First-principles data

| crystal | symmetry | case | method | minimum optical phonon frequency ω_min at the Γ point (imaginary modes negative) [cm-1] |
|---|---|---|---|---|
| ordered W0.5Mo0.5O3 | P4mm | at 3 GPa | DFT (PBEsol) | -357.7 |